crystal	symmetry	case	method	remark	volume [Å^3/atom]
Cd3HgZn2Te6	Cm	+3% biaxial strain in the (100) plane	GGA-PBEsol	-	32.6
CrPdFe2Ni2	Imm2, No. 44	-	GGA-PBEsol	not the ground state; doubtful: two programs disagree under PBEsol	11.9